ZrSi2 (zirconium disilicide) (space group Cmcm, orthorhombic), free-standing (010) slab, 1.73 nm thick,, 11-atomic-layer slab, both surfaces Si-terminated, unrelaxed spacing of 2.14 Å to the subsurface Zr layer, T = 300 K, transport along [001] | PBEsol + non-self-consistent spin-orbit coupling on rescaled r²SCAN geometries (remark: not checked against measurements) | ballistic conductance divided by width (Gb/W) 11.7 G₀/nm | Sharvin conductance per unit area 0.529 ×10¹⁵ S/m² | ballistic conductance per unit area normalised by its bulk value 1.40 | conductivity ratio σ/σ_bulk assuming equal, constant relaxation times 1.13
single Pb adatom on the Pt(100) surface | r²SCAN+rVV10 | ΔEex (exchange with a surface atom) 0.760 eV
a bilayer of SnSSe (S-Sn-Se from the bottom) on SnS2 in AbC BaC stacking, sites lettered from the bottom, anions in capitals, strained to a common lattice | optB86b-vdW (remark: not checked against measurements) | Ev vs. top-surface vacuum level -5.990 eV | CB edge position vs. top vacuum level -5.220 eV
Ta2C (space group P-3m1), Re migration by the vacancy mechanism, on Ta's site, paired with a vacancy of Ta | r2SCAN meta-GGA (remark: a structure wasn't relaxed in its final electronic state) | Bader atomic charge of rhenium in the transition-state configuration -0.54 e | Re magnetic moment at the saddle point 1.17 μ_B | defect relaxation volume in the saddle-point configuration -3.4 Å^3 | minimum Re-Ta distance at the transition state 2.67 angstrom | minimum Re-C distance at the transition state 2.93 angstrom
diamond-cubic Si (Fd-3m) with 3.12% of its atoms replaced by Zn (1.5×10²¹ cm⁻³), neutral dopants in a periodic supercell, undoped r2SCAN lattice parameters, without SOC | TASK on r²SCAN geometries (remark: not checked against measurements; the band is ill-defined at some k-points; the mass is rough, as the band is strongly mixed) | Fermi velocity relative to that of the undoped band, corrected for supercell zone folding 0.94
amorphous InGaZnO4 quenched at 270 K/ps, In atom (bonded to 5 O; 2.06 Å from the defect) at an O vacancy (charge +2; the missing O was bonded to 1 In and 2 Ga; nearest metals Ga at 2.0 Å, In at 2.1 Å, In at 2.8 Å, Ga at 3.0 Å and Ga at 3.1 Å) | r2SCAN meta-GGA (remark: not checked against measurements; a learned potential made the glass; without the cell's charged background, about 0.2 eV higher per unit of positive charge; with the core hole its sign may differ) | In 1s binding energy shift in the initial-state approximation, relative to the In mean in the pristine film 0.65 eV | initial-state contribution to the In 1s binding energy shift, referenced to the same atom with no defect present 0.32 eV
Ag (silver) (space group Fm-3m, cubic), Sc solute atom at an Ag lattice site, coherent TB on (111), | r²SCAN (VASP) | Bader charge of Sc at the site nearest the fault plane 1.6 e | distance from Sc on the site closest to the fault plane to its nearest Ag neighbor 2.920 angstrom | off-center displacement of Sc at the site closest to the fault plane 0.00 angstrom | Bader charge of Sc far from the fault 1.6 e | d_min(Sc–Ag) far from the fault 2.917 angstrom | off-center displacement of Sc far from the fault 0.00 angstrom
CoSi2(111) without adsorbates, its outer trilayer consisting of one Co plane between two Si planes, Cl atom (bonded to W, and to Si of the surface; one of 3 alike) of intact adsorbed WCl5, coverage 0.91 × 10¹⁴ cm⁻² | RPBE ΔSCF on r²SCAN+rVV10 geometries (remark: not checked against measurements; may be in another magnetic state; at best metastable, as a reacted form is lower) | Cl 2p3/2 binding energy shift relative to Cl bonded to H in gas-phase HCl (work function of the adsorbate-free surface added) -3.54 eV
densified a-SiO2, reaction Si-O + H2 → Si-H + H-O of one molecule with one Si-O bond, precursor state, intact molecule beside a representative 1.61 Å bond in a 142° Si–O–Si bridge, target Si bound to 4 O, departing O to 2 Si | r²SCAN+rVV10 (remark: the glass is a bond-switching model) | r(Si_attacked–O_leaving) 1.61 angstrom | distance of the molecule's attacking hydrogen atom from the attacked silicon atom 3.20 angstrom | distance of the transferred hydrogen from the incoming molecule's attacking hydrogen 0.74 angstrom | leaving O–transferred H separation 3.59 angstrom
gas-phase abstraction from PtF6 by SiCl3 to form PtF5 and SiCl3F | PBE0-D3(BJ)//ωB97X-D3(BJ) (remark: the same calculation in ωB97M-V missed its lab check on transition metals' reaction enthalpies; strong spin-orbit coupling is left out) | ΔrH(298 K) -418.7 kJ mol⁻¹
RuSi (ruthenium monosilicide) (space group Pm-3m, cubic), palladium hopping between interstitial positions | r2SCAN meta-GGA (remark: not checked against measurements) | Em (3D) 0.54 eV | solution energy at the highest saddle point, relative to bulk Pd 8.07 eV | energy of the true interstitial relative to the lowest-energy configuration, in which it occupies a host site 0.54 eV | Em for the direct interstitial mechanism, solute never residing on a host site 0.06 eV
HCOOH adsorbed on Ru(0001) precovered with 2.9 tmm per nm², 1.02 nm² cell, tmm: trimethylenemethane | RPBE//rev-vdW-DF2 (remark: the same calculation in rev-vdW-DF2 missed its lab check on clean surfaces) | adsorption energy (negative values indicate binding) 1.06 eV | coverage-induced change in adsorption energy from the clean surface (positive if weaker) 1.24 eV
clean Ge(111)-2×2 with adatoms, reaction SnH4(g) → SnH3* + H* (dissociative adsorption; SnH3 goes to the Ge rest atom and H to the Ge adatom) at an adatom and the nearest rest atom (bare Ge and bare Ge), 1.66 nm² cell | transition-state theory on RPBE//r²SCAN+rVV10 (remark: r2SCAN+rVV10 missed its lab check on barriers; a barrierless path may exist; a lower path may exist) | lg(r/s⁻¹) per free surface site, gas → TS, 1 Torr, 300 °C -4.8 | lg(r/s⁻¹) per free surface site, gas → TS, 1 Torr, 400 °C -3.8 | lg(r/s⁻¹) per free surface site, gas → TS, 1 Torr, 500 °C -3.0
amorphous 10:1:1 indium-gallium-zinc oxide, Ga atom (bonded to 5 O; 3.90 Å from the defect) at an O vacancy with one H 2.7 Å away (charge -1; as H on metal; the missing O was bonded to 3 In; the metals nearest to the vacant site are Ga at 1.6 Å, In at 2.1 Å, In at 2.1 Å, In at 2.2 Å and In at 3.9 Å) | HSE06 on r²SCAN geometries (remark: such values missed their lab check; a learned potential made the glass; it may ionize in a larger cell; metals trap two of the electrons, and in HSE06 such forms are almost never as stable as charge +1) | NQCC C_Q for Ga-71 -23.6 MHz
amorphous 1:2:1 indium-gallium-zinc oxide, O atom (bonded to 2 In and 2 Ga at 1.89 to 2.34 Å), defect-free quenched configuration #6 | HSE06 on r²SCAN geometries (remark: such values missed their lab check; a learned potential made the glass) | ¹⁷O quadrupole coupling constant (C_Q) -2.81 MHz
amorphous GaZnO_x (Ga/Zn = 5/1), O atom (bonded to 3 Ga; 3.54 Å from the defect) at an O vacancy holding one H (charge +1; as H on metal; the missing O was bonded to 3 Ga; nearest metals Ga at 1.8 Å, Ga at 1.8 Å, Ga at 2.0 Å, Zn at 2.9 Å and Ga at 3.0 Å) | LAK on r²SCAN geometries (remark: such values missed their lab check; a learned potential made the glass; the sign means little, as η is near 1) | ¹⁷O quadrupole coupling constant (C_Q) 3.42 MHz
MgO (magnesium oxide), Nb_{Mg}, charge +1, spin 1, about D4h symmetry, nucleus: O with 1 Nb at 2.11 Å and 5 Mg at 2.12 to 2.15 Å, 2.11 Å from the atom with the most spin, mean of 4 alike | DD-PBE0 on HSE06 geometries | a_iso(¹⁷O) 0.00 MHz | ¹⁷O anisotropic hfi parameter (A∥ − a)/2 -3.70 MHz | eQV_zz/h at the ¹⁷O nucleus 1.12 MHz | spin-up minus spin-down electron count in the atom's Voronoi cell 0.057 electrons
hydroxylated (-111) surface of monoclinic HfO2 with 2.3 terminal and 2.3 bridging OH groups per nm², Cl atom (bonded to Al, and to Hf of the surface; accepting an H bond from O) of intact adsorbed AlMeCl2, coverage 0.76 × 10¹⁴ cm⁻² | HSE06 ΔSCF on r²SCAN+rVV10 geometries (remark: its lab check passed, but had no case like this; a bond of the surface opens) | EB(Cl 2p3/2) (adsorbate-free surface E_vac = 0, calibrated to one experimental line) 204.17 eV
Si(100)-(2×1), with one H on each dimer atom, band of the bend of CH bonded to two C (mixed with the skeletal bend at C bonded to two C and Si; the 8th highest in wavenumber of 9 such; one mode per cell) at the reacting site after the step Si-H* + SiPh(OMe)3 → Si-SiPh(OMe)2* + MeOH, 1.2 nm² cell | r²SCAN+rVV10 (remark: the product may have lower forms) | harmonic frequency 757 cm^-1
3C-silicon carbide, Cu_{Si}, 1 × 10^20 defects per cm^3, each with charge -1 and 2 unpaired electrons, no phonon scattering by free carriers | HSE06 (partly with r²SCAN force constants) + T-matrix and Boltzmann transport (remark: the same calculation in r2SCAN missed its lab check on dopants that give free carriers; the defect's scattering is probably a little low; leaves out scattering by the defect's spin or reorientation; may not be converged in the phonon mesh; rough, as its electronic state depends on the k-points) | phononic thermal conductivity kph at 200 K 178 W m-1 K-1 | phononic thermal conductivity kph at 400 K 126 W m-1 K-1 | phononic thermal conductivity kph at 600 K 97.8 W m-1 K-1
one Ca atom on free-standing monolayer 1H-WS2 with O in place of one S of the upper face | HSE06+rVV10 on r²SCAN+rVV10 geometries (remark: not checked against measurements; assumes that the spin changes freely) | top-to-bottom penetration barrier (Eb) from the as-landed adsorbed state 7.03 eV | energy barrier for penetration through the sheet from below, measured from the landing site 6.28 eV
amorphous 1:3:6 indium-gallium-zinc oxide, H on metal at an O vacancy holding one H (charge -1; with two electrons trapped on metals) | LAK on r²SCAN geometries (remark: such values missed their lab check, which had only other elements; a learned potential made the glass; some sites may ionize in a larger cell; some sites aren't minima in HSE06; some sites include a lasting rearrangement of the glass; most sites are probably less stable than at charge +1) | mean magnitude of the ²H quadrupolar coupling constant C_Q over 31 sites 0.066 MHz | minimum magnitude of the ²H quadrupolar coupling constant C_Q over 31 sites 0.029 MHz | highest absolute value of C_Q(²H) across 31 sites 0.099 MHz | 1σ dispersion in the magnitude of C_Q (e²qQ/h) for ²H over 31 sites 0.015 MHz | average absolute quadrupolar coupling constant C_Q of H-2, 7 sites bonded to 1 Ga and 1 Zn 0.075 MHz | average absolute quadrupolar coupling constant C_Q of H-2, 3 sites bonded to 1 Ga and 2 Zn 0.049 MHz
HfZrO4 (HZO) (space group Pc, monoclinic), H_{i}–Sc_{Hf} pair, total magnetization (μB): 0 for q = 0, 1 for q = -1 | HISS (remark: one charge is never the lowest (negative U); the host also self-traps holes; such values missed their lab check) | luminescence band width at 0 K for capture of a hole by the defect with charge -1 0.63 eV
reaction of Si(OCH3)2(OH)2 with H2O to form Si(OCH3)(OH)3 and CH3OH in the gas phase | PW6B95-D3(BJ)//ωB97X-D3(BJ) (remark: the same calculation in ωB97M-V missed its lab check on activation energies) | enthalpy barrier at 298 K with respect to the free reactants on the singlet potential energy surface 75.1 kJ mol⁻¹
gaseous SiCl2BrI, name: bromodichloroiodosilane | binary-encounter-Bethe (BEB) theory on G0W0 levels//ωB97X-D3(BJ) (remark: not checked against measurements) | Maxwellian electron-impact ionization rate coefficient at Te = 2 eV 5e-16 m³/s | Maxwellian electron-impact ionization rate coefficient at Te = 3 eV 4.4e-15 m³/s | Maxwellian electron-impact ionization rate coefficient at Te = 5 eV 2.9e-14 m³/s | Maxwellian electron-impact ionization rate coefficient at Te = 10 eV 1.4e-13 m³/s
the reaction TaCl5* → TaCl4* + Cl* on Si-terminated TaSi2(10-12) precovered with 13.8 H per nm², 1.53 nm² cell | harmonic transition-state theory on rev-vdW-DF2 (remark: this method missed its lab check on clean surfaces' barriers; the surface itself rearranges; may be too fast, as any rise to the separated fragments isn't counted) | log10 kf(200 °C) in s⁻¹ 1.6 | log10 kf(300 °C) in s⁻¹ 3.4 | log10 kf(400 °C) in s⁻¹ 4.7
BP (F-43m) at a substitutional Ge doping level of 6.7×10²⁰ cm⁻³ (P-site dopant fraction x = 1.56%), neutral dopants in a periodic supercell, undoped r2SCAN lattice parameters, without SOC | HSE06 on r²SCAN geometries (remark: this method missed its lab check) | free-hole optical mass m_opt 0.421 m0 | unscreened free-carrier plasma energy 1.48 eV
amorphous InGaO_x (In/Ga = 2/1), O atom (neighbours Ga at 1.90 Å (which has 3 O), In at 2.19 Å (6 O), In at 2.30 Å (6 O), In at 2.34 Å (5 O); 2.59 Å from the defect) at an O vacancy holding one H (charge +1; as H on metal; the missing O was bonded to 2 In and 1 Ga; nearest metals Ga at 1.9 Å, In at 2.1 Å, In at 2.2 Å, In at 3.4 Å and In at 3.6 Å) | HSE06 ΔSCF on r²SCAN geometries (remark: not checked against measurements; a learned potential made the glass; without the cell's charged background, about 0.2 eV higher per unit of positive charge) | ΔBE(O 1s) relative to the O mean in the defect-free film 0.59 eV
corundum (alumina), Fe_{i}, 1 × 10^20 defects per cm^3, each with charge +1 and 3 unpaired electrons, no scattering by free carriers, mean over crystal directions | PBEsol (partly with r²SCAN force constants) + T-matrix and Boltzmann transport (remark: the same calculation in r2SCAN missed its lab check on dopants that give free carriers; the defect's scattering is probably a little low; leaves out scattering by the defect's spin or reorientation; sensitive to a small gap between the defect's levels) | LTC at 300 K with a 20 nm boundary MFP 10.1 W m-1 K-1 | LTC at 300 K with a 100 nm boundary MFP 15.2 W m-1 K-1 | LTC at 300 K with a 1000 nm boundary MFP 21.7 W m-1 K-1
amorphous 1:4:1 indium-gallium-zinc oxide, Ga atom (bonded to 4 O; to 5 O without the defect; 2.26 Å from the defect) at an O vacancy (charge +2; the missing O was bonded to 3 Ga; nearest metals Ga at 2.3 Å, Ga at 2.3 Å, Ga at 2.9 Å, Zn at 3.0 Å and Ga at 3.0 Å) | r2SCAN meta-GGA (remark: not checked against measurements; a learned potential made the glass; includes a lasting rearrangement of the glass; without the cell's charged background, about 0.2 eV higher per unit of positive charge; with the core hole its sign may differ) | Ga 1s binding energy shift in the initial-state approximation, relative to the Ga mean in the pristine film -0.06 eV | initial-state contribution to the Ga 1s binding energy shift, referenced to the same atom with no defect present -0.02 eV
adsorbed CHCCHCH(O)CC on Rh(100) | optB88-vdW//rev-vdW-DF2 (remark: the same calculation in rev-vdW-DF2 missed its lab check) | formation energy referenced to gas-phase CH4, H2O and H2 6.66 eV
rutile tin dioxide (space group P4_2/mnm, tetragonal), Zn_{Sn}–Nb_{Sn} pair, charge +1, spin 1, about C1 symmetry, nucleus: Zn with 4 O at 1.93 to 2.22 Å, part of the defect, 2.32 Å from the atom with the most spin | PBEsol on HSE06 geometries (remark: not a gapped ground state in this method) | ⁶⁷Zn electric quadrupole coupling e²qQ/h 18.8 MHz | spin-up minus spin-down electron count in the atom's Voronoi cell 0.014 electrons